DFT results

compound & functional & remark & adsorbate H–H bond length [Å] \\
\hline
H2 adsorbed on Ir(100) & rev-vdW-DF2 & some starts fell apart, so it may be short-lived & 0.76 \\